| formula | space group | system | theory | remark | result |
|---|---|---|---|---|---|
| a Si dangling bond (backed by three Si) near the interface of HfO2 on Si(001) | - | 0.6 Å into the Si from interface 1, the upper (001) face of Si against HfO2, total charge 0, reaction: Si• + H2O → Si-OH + H | HISS | one path at one site in one model; the released atom ends up bonded, not free; an end point may not be fully relaxed; more than one step, with one saddle converged; not checked against measurements | transition-state energy relative to the isolated neutral dangling bond and gas-phase H2O 1.51 eV |
| amorphous TiO2 with 4.1 OH per 100 Å² of surface | - | reaction O-H* + Ru(tmm)(CO)3 → O-Ru(CO)3(tmm·H)* (Ru(tmm)(CO)3 = tricarbonyl(trimethylenemethane)ruthenium) at a full inhibitor layer of trimethoxy(propyl)silane (bound by Si(nPr)(OMe)3 + H* → SiC5H13O2* + CH4O; 2.0 per nm²), 1.46 nm² of surface per supercell | r2SCAN+rVV10 | not checked against measurements; one patch of a glass that a learned potential made | ETS relative to the separated reactants 1.47 eV; barrier height measured from the adsorbed state 2.13 eV; ΔETS = ETS(with inhibitor) − ETS(without inhibitor), best site on each surface 1.19 eV; energy of the adsorbed products relative to the separated reactants -0.02 eV |
| single Mo adatom on Cu(111) with In in a quarter of its top layer | - | - | r2SCAN+rVV10 | functionals disagree on its spin; the added element's arrangement is assumed | nearest Cu neighbor distance in the transition-state geometry of the most favorable hop 2.43 Å; Δz from the clean surface's topmost atom, at the saddle point of the hop with the lowest activation energy 1.43 Å; q_Bader(TS), lowest-barrier hop 0.35 e; magnitude of the Hirshfeld atomic spin population N↑ − N↓ of the adatom at the easiest hop's saddle point 3.98 μB |
| amorphous HfO2 with 6.7 OH per 100 Å² of surface | - | MoO2Cl2 adsorbed on a full inhibitor layer of 3-hexyne (bound by hexyne + H* → C6H11*; 2.5 per nm²), lateral cell area 1.19 nm², under 10 Pa of gas | transition-state theory on r2SCAN+rVV10 | not checked against measurements; one patch of a glass that a learned potential made; with estimated vibrations | log10 of the equilibrium site occupancy (fraction of sites) by the intact molecule at 400 °C, neglecting reactions -10.1 |
| amorphous InGaZnO4 (cooled at 270 K/ps) | - | O atom (neighbours Zn at 1.92 Å (which has 4 O), In at 2.07 Å (5 O), In at 2.20 Å (6 O)), defect-free, quenched sample 1, 1 eV broadening, energy scale calibrated to ZnO's measured peak | r2SCAN with a full core hole | such values missed their lab check; a learned potential made the glass | leading-edge position of the O K-edge XAS at σ_abs = 0.25 Mb 531.30 eV; O K-edge XAS centroid (528–548 eV) 538.37 eV; X-ray absorption peak energy Ep (O K edge, 1st of 2 peaks) 533.3 eV; energy of the 2nd of 2 peaks in the O K-edge XANES 537.8 eV |
| reaction MoO2Cl2(g) + 3 SiH3CH3(g) → MoSi2(s) + SiCl2(g) + 2 CO(g) + 15/2 H2(g) + CH3(g) | - | - | rev-vdW-DF2 | this method missed its lab check, putting depositions too far uphill | reaction energy without zero-point or thermal corrections 5.73 eV; free energy change of the reaction at 200 °C, 1 bar of each gas 0.53 eV; free energy change of the reaction at 300 °C, 1 bar of each gas -0.36 eV; free energy change of the reaction at 400 °C, 1 bar of each gas -1.26 eV |
| Al(C5H7O2)(CH3) adsorbed on Rh(211) | - | acac: acetylacetonate | rev-vdW-DF2 | - | shortest Al–Rh bond length between adsorbate and surface 2.45 Å; shortest C–Rh bond length between adsorbate and surface 2.14 Å; shortest O–Rh bond length between adsorbate and surface 2.19 Å; Al–C bond length in the adsorbate 2.27 Å; maximum C–C bond distance in the adsorbate 1.50 Å; max. Al-O bond length (adsorbate) 1.90 Å |
| substitutional S on the Al site at the Σ5 (210)[001] symmetric tilt grain boundary in L1₂-ordered Al3Sc | - | solute concentration at the boundary of 1 atom/1.12 nm² | RPBE | not checked against measurements | Rice-Wang embrittlement energy per solute atom, signed negative for embrittlers and positive for cohesion enhancers, solute at its lowest-energy site on either fracture surface -1.51 eV |
| cyclo[C(C(CH)(CH2))CCHC(CH2)CHCH]/Ru(10-15) adsorption system | - | - | optB88-vdW//rev-vdW-DF2 | the same calculation in rev-vdW-DF2 missed its lab check | formation energy relative to CH4(g) and H2(g) 7.51 eV |
| amorphous InGaO_x (In/Ga = 1/1) | - | In atom (bonded to 6 O; 3.99 Å from the defect) at an O vacancy holding two H (charge +2; as one H on metal and a hydroxyl; the missing O was bonded to 2 In and 1 Ga; nearest metals Ga at 1.9 Å, In at 2.3 Å, In at 2.3 Å, Ga at 3.6 Å and In at 3.7 Å) | HSE06 on r2SCAN geometries | such values missed their lab check, which had only other elements; a learned potential made the glass; the sign means little, as η is near 1 | ¹¹⁵In nuclear quadrupole coupling constant (C_Q) 182 MHz |
| bare NiSi(010), in the setting Pnma, whose b is the shortest axis versus amorphous SiO2 with 4.1 OH per nm² | - | initial uptake of HfCl4 after the inhibitor (dimethylamino)trimethylsilane (100 Pa; a full layer wherever it stays), precursor partial pressure 10 Pa | transition-state theory on r2SCAN+rVV10 (no better than guessing on published processes) | this method missed its lab check on sticking probabilities; first steps on ideal surfaces, not a film's selectivity; one patch of a glass that a learned potential made; the slab has a lower form; this approach missed its lab check on selectivity; uptake on NiSi(010) may be too high; uptake on SiO2 may be too high | log₁₀ of the uptake-rate ratio of NiSi(010) to SiO2 at 150 °C 13.7 |
| second transition state in the aqueous cleavage of the Si-C bond of Si(OH)F2-CH2SiH3 (a cluster model of SiC or SiCO) by HF | - | 3 further explicit waters, etchant at 1 mol/L, associative path; at this point: Si-C breaks and H transfer | ωB97M-V/SMD//B3LYP-D4 | - | Wiberg bond index (WBI) for the Si-C bond to the departing group 0.47; IAO atomic charge at the Si centre 1.97 e; intrinsic atomic orbital (IAO) charge of the departing carbon -1.10 e |
| CHCHNH adsorbed on Al/Ni-terminated NiAl(110) | - | - | r2SCAN+rVV10//rev-vdW-DF2 | the same calculation in rev-vdW-DF2 missed its lab check | E_f [CH4(g)/NH3(g)/H2(g) reference] 2.54 eV |
| pristine (100) surface of TiN | - | WF6 adsorbed on a full inhibitor layer of bis(dimethylamino)dimethylsilane (bound by SiMe2(NMe2)2 → SiC4H12N* + C2H6N*; 1.1 per nm²), less one molecule per cell,, lateral cell area 1.78 nm², under 10 Pa of gas | transition-state theory on rev-vdW-DF2//r2SCAN+rVV10 | not checked against measurements; its electronic state is in doubt; with estimated vibrations | log10 of the equilibrium site occupancy (fraction of sites) by the intact molecule at 400 °C, neglecting reactions 0.0 |
| clean tungsten (110) surface | - | reaction Hf(NMe2)4 → C8H23HfN4* + H* (by C-H scission; Hf(NMe2)4 = tetrakis(dimethylamido)hafnium) at a full inhibitor layer of aniline (bound by aniline → C6H6N* + ½ H2; 2.0 per nm²), less one molecule per cell,, 1.48 nm² of surface per supercell | rev-vdW-DF2//r2SCAN+rVV10 | not checked against measurements; an unconfirmed saddle | ETS relative to the separated reactants -1.64 eV; barrier height measured from the adsorbed state 0.39 eV; ΔETS = ETS(with inhibitor) − ETS(without inhibitor), best site on each surface 1.40 eV |
| Cu2O(100) with 5.6 bridging OH per nm² (a model of copper's native oxide) | - | reaction [C4H9S]* + HfCl4 → Cl* + [C4H9S]HfCl3 at a full inhibitor layer of butanethiol (bound by BuSH + OH* → C4H9S* + H2O; 5.6 per nm²), 1.43 nm² cell, gas at 10 Pa | transition-state theory on optB88-vdW//r2SCAN+rVV10 | not checked against measurements; from a constrained structure, not a true saddle; with estimated vibrations | Arrhenius activation energy of the reaction from the adsorbed state at 250 °C 4.06 eV; log10 of the forward rate constant from the adsorbed state (s⁻¹) at 250 °C -26.6; log10 of the reaction probability per surface collision at 250 °C -39.9 |
| elementary step CH2N* → HCN* + H* at the Al/Rh-terminated (110) surface of RhAl | - | - | RPBE//rev-vdW-DF2 | not checked against measurements | reaction energy with each species adsorbed separately 0.28 eV |
| organosilicate glass (SiCOH) with 25% of its bridges as Si-CH2-Si (Si32C16O48H32 model) | - | one HF molecule, at the bottleneck in one periodic cell, closest contact 1.99 Å between H of the gas and H of the glass, opening centred 2.26 Å from the nearest atom of the undisturbed structure | PBE0-D3(BJ) on r2SCAN+rVV10 geometries | not checked against measurements; the glass is a bond-switching model | activation energy for permeation, from the gas phase to the top of the easiest path through the glass -0.22 eV; ETS − E_min for diffusion (TS: highest point of the easiest path through the glass, min: lowest-energy site) 0.34 eV |
| BN | F-43m | Sb on B's site, charge +2, no free-carrier scattering | r2SCAN + T-matrix and Boltzmann transport | this method missed its lab check on dopants that give free carriers; the defect's scattering is probably a little low | lattice thermal conductivity κL (300 K, 1e17 defects/cm³) 809 W m-1 K-1; phonon thermal conductivity at 300 K and a defect density of 1 × 10¹⁸ cm⁻³ 772 W m-1 K-1; lattice thermal conductivity at 300 K for a defect concentration of 1 × 10¹⁹ cm⁻³ 625 W m-1 K-1; lattice contribution to the thermal conductivity at 300 K with 1 × 10²⁰ defects per cm³ 297 W m-1 K-1; phononic thermal conductivity at 300 K with 1 × 10²¹ defects per cubic centimetre 76.0 W m-1 K-1 |
| amorphous Si3N4 with 4.3×10¹⁴ cm⁻² NH2 and 4.3×10¹⁴ cm⁻² NH | - | reaction Ru(tmm)(CO)3 → RuC7H6O3(NH2)* (in which the surface's Si-N bond parts, with what it took from the surface in brackets; Ru(tmm)(CO)3 = tricarbonyl(trimethylenemethane)ruthenium), lateral cell area 1.16 nm², under 10 Pa of gas | transition-state theory on HSE06-D3(BJ)//r2SCAN+rVV10 | r2SCAN+rVV10 missed its lab check on sticking probabilities; its edge-sharing tetrahedra may be unusually reactive; one patch of a glass that a learned potential made; the slab has a lower form; with estimated vibrations | log10 of the forward rate constant from the adsorbed state (s⁻¹) at 250 °C -4.8 |
| reaction Ti(N(CH3)2)* → Ti(CH3NCH2)* + H* on Si-terminated C49-TiSi2(021) (axes a < c < b) | - | - | optB88-vdW//rev-vdW-DF2 | this method puts whole depositions too far uphill | reaction energy with each species adsorbed separately 0.24 eV |
| gas-phase reaction RuHBr2 → RuBr + HBr | - | - | transition-state theory on PBE0-D3(BJ) | not checked against measurements; the saddle lies below the separated products; spin-orbit coupling is treated only roughly | lg(k∞/s⁻¹) at T = 200 °C -7.4; lg(k∞/s⁻¹) at T = 300 °C -3.3; lg(k∞/s⁻¹) at T = 400 °C -0.4 |
| SiH2CH3 adsorbed on Si-terminated Mo3Si(110) | - | - | rev-vdW-DF2 | this method missed its lab check | E_f [CH4(g)/SiH4(g)/H2(g) reference] -1.08 eV |
| methylated a-SiO2 representing SiOCH, with surface densities of 2.8 nm⁻² for Si-CH3 and 1.4 nm⁻² for OH | - | reaction O-H* + Ru(acac)3 → O-Ru(acac)2* + Hacac (Ru(acac)3 = tris(acetylacetonato)ruthenium) at a full inhibitor layer of acetic acid (bound by AcOH + OH* → C2H3O2* + H2O; 0.7 per nm²), lateral cell area 1.45 nm², under 10 Pa of gas | transition-state theory on rev-vdW-DF2//r2SCAN+rVV10 | not checked against measurements; crowded by its periodic images; one patch of a glass that a learned potential made; the slab may have a lower form; with estimated vibrations | log10 of the net rate per site in s⁻¹ at 150 °C, for this reaction in the absence of competing ones -22.4; log10 of the net rate per site in s⁻¹ at 250 °C, for this reaction in the absence of competing ones -19.1; log10 of the net rate per site in s⁻¹ at 350 °C, for this reaction in the absence of competing ones -16.8 |
| 2H-aluminum nitride | - | Hf_Al defect | DFT-r2SCAN | - | no. of unpaired e⁻ (charge +1) 0.0; no. of unpaired e⁻ (charge 0) 1 |
| Ba + Ta system (two neutral atoms in free space) | - | positive sign corresponds to δ+ on Ta, lowest electronic state obtained | scalar-relativistic r2SCAN | - | dipole at 2.6 Å internuclear separation -7.19 D |
| the gas-phase dissociative ionization e⁻ + Ti(vinyl)(OMe)3 → Ti(vinyl)(OMe)2 + OCH3⁺ (rearranged) + 2 e⁻ | - | - | r2SCAN-D4//ωB97X-D3(BJ) | not checked against measurements | thermochemical onset at 0 K 11.78 eV |
| Al adatom on Al-terminated L10 TiAl(100) | - | most stable termination, unreconstructed | RPBE | not checked against measurements; uses lower magnetic states in which it wasn't relaxed | E_f^eff at 300 °C (relative to stoichiometric bulk) 0.86 eV |
| cubic aluminum antimonide (AlSb) | F-43m, #216 | Cl_Sb defect | r2SCAN+rVV10 with HSE06 band edges | a charge may not be stable | lowest stable charge state -2 e |
| Si(100)-(2×1), with one H on each dimer atom, then modified (added HF: 1.7 per nm²) | - | recoil ejection of SiF2 from the surface, kick along the outward normal to the group SiF2 as a whole, which has 2 Si-Si bonds to the surface and whose Si lies 1.38 Å below the highest atom, 1.18 nm² cell at 0 K, one trajectory after a recoil of 5.86 eV | r2SCAN molecular dynamics | - | SiF2 kinetic energy perpendicular to the surface at 13.3 fs 4.97 eV; SiF2 kinetic energy perpendicular to the surface at 26.8 fs 3.43 eV; SiF2 kinetic energy perpendicular to the surface at 46.3 fs 1.66 eV; SiF2 kinetic energy perpendicular to the surface at 77.8 fs 0.41 eV; SiF2 kinetic energy perpendicular to the surface at 136.3 fs 0.21 eV; SiF2 kinetic energy perpendicular to the surface at 200.8 fs 0.21 eV |
| CoSi2(111) without adsorbates, its outer trilayer consisting of one Co plane between two Si planes | - | Si atom (bonded to O and 3 C) of intact adsorbed SiMe3(OH), adsorbate coverage of 0.91 per nm² | r2SCAN ΔSCF on r2SCAN+rVV10 geometries | its lab check passed, but had no case like this | Si 2p3/2 initial-state shift vs. the substrate line 0.39 eV |
| orthorhombic titanium monosilicide (TiSi) | Pnma, #62 | bound H–vacancy pair, with the vacancy on the Ti site,, hydrogen with 3 Ti and 4 Si in its coordination shell | PBEsol on rescaled r2SCAN geometries | not checked against measurements | binding energy Eb between the vacancy and the H interstitial (zero-point vibrations omitted, positive if binding is favourable) 0.23 eV; trapping energy of interstitial hydrogen at the vacancy (positive if trapping is favourable, including r2SCAN zero-point energy) 0.25 eV |